DFT results

Au3La2Si3Sr (P-6m2, #187)
functional: DFT (PBE)
D_calc: 8.00 g/cm³
energy above the convex hull of competing phases: -9 meV atom⁻¹
cohesive energy of the solid: 4.45 eV per atom
D(EF): 0.38 per eV per atom

Fe Σ5(210) grain boundary co-doped with B and Zr
functional: VASP (PBEsol)
grain-boundary energy γGB: -2.10 J m-2
energy of segregation: -2.13 eV per solute
GB expansion: 1.25 Å